GGA-PBEsol gives HfTiO4 in P21/m a volume per atom of 18.4 Å³ per atom. GGA-PBE gives a free-standing 2D crystal of BeSiCTe (remark: doubtful) an ionization potential of 4.76 eV.